Simulation summary

formula & space group & method & result \\
\hline
GaIrLi$_{4}$O$_{6}$ & C2 & r2SCAN meta-GGA & average QTAIM atomic volume of Li 2.9 Å3; average QTAIM atomic volume of Ga 6.9 Å3; average QTAIM atomic volume of Ir 11.1 Å3; average QTAIM atomic volume of O 12.9 Å3 \\
barium calcium tantalum oxide BaCaTa$_{2}$O$_{7}$ & Immm & r2SCAN meta-GGA & average QTAIM atomic volume of Ba 24.9 Å3; average QTAIM atomic volume of Ca 11.6 Å3; average QTAIM atomic volume of Ta 9.0 Å3; average QTAIM atomic volume of O 14.3 Å3 \\
BiSb$_{11}$ & Cm & r2SCAN+rVV10 & average QTAIM atomic volume of Bi 31.8 Å3; average QTAIM atomic volume of Sb 31.1 Å3 \\
F$_{2}$HgMn & R$\bar{3}$m & r2SCAN+U+rVV10 & average QTAIM atomic volume of Hg 35.0 Å3; average QTAIM atomic volume of Mn 10.8 Å3; average QTAIM atomic volume of F 15.5 Å3 \\
C$_{3}$Fe$_{2}$La & Cmcm & r2SCAN meta-GGA & average QTAIM atomic volume of La 20.8 Å3; average QTAIM atomic volume of Fe 10.1 Å3; average QTAIM atomic volume of C 11.8 Å3 \\
LaPdSb & P6$_{3}$mc & r2SCAN+rVV10 & average QTAIM atomic volume of La 22.4 Å3; average QTAIM atomic volume of Pd 23.5 Å3; average QTAIM atomic volume of Sb 29.5 Å3 \\
LuRh3B2 & P6/mmm & r2SCAN meta-GGA & average QTAIM atomic volume of Lu 13.8 Å3; average QTAIM atomic volume of Rh 16.0 Å3; average QTAIM atomic volume of B 7.7 Å3 \\
CrO$_{8}$RbSe$_{2}$ & P$\bar{3}$ & r2SCAN meta-GGA & average QTAIM atomic volume of Rb 27.2 Å3; average QTAIM atomic volume of Cr 7.6 Å3; average QTAIM atomic volume of Se 8.3 Å3; average QTAIM atomic volume of O 15.8 Å3 \\
CaLa$_{3}$Sb$_{4}$ & Pm$\bar{3}$m & r2SCAN+rVV10 & average QTAIM atomic volume of Ca 15.5 Å3; average QTAIM atomic volume of La 24.4 Å3; average QTAIM atomic volume of Sb 46.4 Å3 \\
BrCl$_{2}$Yb & C2/m & r2SCAN+rVV10 & average QTAIM atomic volume of Yb 14.0 Å3; average QTAIM atomic volume of Br 39.0 Å3; average QTAIM atomic volume of Cl 32.6 Å3 \\
B$_{4}$ScTi & P6/mmm & r2SCAN meta-GGA & average QTAIM atomic volume of Sc 9.4 Å3; average QTAIM atomic volume of Ti 8.4 Å3; average QTAIM atomic volume of B 9.4 Å3 \\
Ag$_{3}$La$_{2}$ & Cmcm & r2SCAN meta-GGA & average QTAIM atomic volume of La 25.8 Å3; average QTAIM atomic volume of Ag 26.8 Å3 \\
SrTe$_{2}$ & I4/mcm & r2SCAN+rVV10 & average QTAIM atomic volume of Sr 20.1 Å3; average QTAIM atomic volume of Te 41.6 Å3 \\
C$_{14}$H$_{10}$Br$_{2}$CuN$_{4}$ & P2$_{1}$/c & r2SCAN+rVV10 & average QTAIM atomic volume of Cu 11.6 Å3; average QTAIM atomic volume of C 10.4 Å3; average QTAIM atomic volume of N 13.3 Å3; average QTAIM atomic volume of H 5.8 Å3; average QTAIM atomic volume of Br 33.8 Å3 \\
LaNiCuSi2 & I-4m2 & r2SCAN meta-GGA & average QTAIM atomic volume of La 20.1 Å3; average QTAIM atomic volume of Ni 14.4 Å3; average QTAIM atomic volume of Cu 14.0 Å3; average QTAIM atomic volume of Si 17.2 Å3 \\
LiO$_{8}$PaTa$_{2}$ & C2/m & r2SCAN meta-GGA & average QTAIM atomic volume of Li 3.3 Å3; average QTAIM atomic volume of Pa 15.5 Å3; average QTAIM atomic volume of Ta 9.2 Å3; average QTAIM atomic volume of O 14.4 Å3 \\
NiCr2S4 & C2/m & r2SCAN meta-GGA & average QTAIM atomic volume of Ni 10.2 Å3; average QTAIM atomic volume of Cr 9.4 Å3; average QTAIM atomic volume of S 21.0 Å3 \\
Y12Cr5C15 & P-62m & r2SCAN meta-GGA & average QTAIM atomic volume of Y 14.8 Å3; average QTAIM atomic volume of Cr 15.0 Å3; average QTAIM atomic volume of C 15.6 Å3 \\
Na2Au2SeS & Amm2 & r2SCAN meta-GGA & average QTAIM atomic volume of Na 10.2 Å3; average QTAIM atomic volume of Au 31.8 Å3; average QTAIM atomic volume of Se 32.2 Å3; average QTAIM atomic volume of S 29.0 Å3 \\
FK$_{5}$La$_{4}$O$_{16}$Si$_{4}$ & I$\bar{4}$ & r2SCAN meta-GGA & average QTAIM atomic volume of K 17.8 Å3; average QTAIM atomic volume of La 18.1 Å3; average QTAIM atomic volume of Si 2.8 Å3; average QTAIM atomic volume of O 15.5 Å3; average QTAIM atomic volume of F 13.3 Å3 \\
NaO$_{6}$Sr$_{2}$W & P2$_{1}$/c & r2SCAN meta-GGA & average QTAIM atomic volume of Na 7.6 Å3; average QTAIM atomic volume of Sr 16.6 Å3; average QTAIM atomic volume of W 8.5 Å3; average QTAIM atomic volume of O 14.9 Å3 \\
Ba$_{12}$GaS$_{20}$Si$_{3}$ & Pm & r2SCAN+rVV10 & average QTAIM atomic volume of Ba 26.3 Å3; average QTAIM atomic volume of Ga 11.4 Å3; average QTAIM atomic volume of Si 5.2 Å3; average QTAIM atomic volume of S 31.3 Å3 \\
O$_{15}$P$_{5}$Pb$_{2}$Rb & Pc & r2SCAN meta-GGA & average QTAIM atomic volume of Rb 25.4 Å3; average QTAIM atomic volume of Pb 22.5 Å3; average QTAIM atomic volume of P 2.9 Å3; average QTAIM atomic volume of O 16.2 Å3 \\
Al$_{3}$CZr$_{3}$ & Fd$\bar{3}$m & r2SCAN meta-GGA & average QTAIM atomic volume of Zr 15.3 Å3; average QTAIM atomic volume of Al 19.5 Å3; average QTAIM atomic volume of C 14.4 Å3 \\
C$_{9}$H$_{11}$AlO$_{2}$Se & P$\bar{1}$ & r2SCAN+rVV10 & average QTAIM atomic volume of Al 4.5 Å3; average QTAIM atomic volume of H 7.0 Å3; average QTAIM atomic volume of C 12.1 Å3; average QTAIM atomic volume of O 16.8 Å3; average QTAIM atomic volume of Se 28.3 Å3 \\
Cu$_{2}$Li$_{2}$PuS$_{4}$ & C2/m & r2SCAN meta-GGA & average QTAIM atomic volume of Li 4.3 Å3; average QTAIM atomic volume of Cu 13.0 Å3; average QTAIM atomic volume of Pu 18.2 Å3; average QTAIM atomic volume of S 28.6 Å3 \\
NaInTe2 & I4/mcm & r2SCAN+rVV10 & average QTAIM atomic volume of Na 11.2 Å3; average QTAIM atomic volume of In 21.7 Å3; average QTAIM atomic volume of Te 45.2 Å3 \\
ordered Ca$_{2}$Ga$_{0.5}$Al$_{0.5}$ & F$\bar{4}$3m & r2SCAN meta-GGA & average QTAIM atomic volume of Ca 19.8 Å3; average QTAIM atomic volume of Ga 54.3 Å3; average QTAIM atomic volume of Al 44.9 Å3 \\
HgIn2I8 & C2/m & r2SCAN+rVV10 & average QTAIM atomic volume of Hg 23.3 Å3; average QTAIM atomic volume of In 21.5 Å3; average QTAIM atomic volume of I 48.9 Å3 \\
Pd$_{4}$RhY$_{5}$ & P4/mmm & r2SCAN meta-GGA & average QTAIM atomic volume of Y 15.3 Å3; average QTAIM atomic volume of Rh 26.6 Å3; average QTAIM atomic volume of Pd 27.0 Å3 \\
YAu6In & Pmm2 & r2SCAN meta-GGA & average QTAIM atomic volume of Y 13.5 Å3; average QTAIM atomic volume of Au 20.5 Å3; average QTAIM atomic volume of In 15.7 Å3 \\
Nb$_{5}$S$_{2}$ & C2/c & r2SCAN meta-GGA & average QTAIM atomic volume of Nb 16.3 Å3; average QTAIM atomic volume of S 16.7 Å3 \\